Simulation summary

crystal & case & theory & remark & ¹⁷O C_Q [MHz] \\
\hline
low-density amorphous InGaZnO$_4$ (5.53 g/cm³) & O atom (bonded to 1 In and 2 Ga at 1.84 to 2.18 Å), defect-free, quenched sample 8 & r²SCAN with semicore states & such values missed their lab check; a learned potential made the glass & 6.14 \\